Calculated properties

When tetragonal Zr3W2 (space group I4/mmm) is calculated with r²SCAN, the energy of formation is 0.23 eV per atom.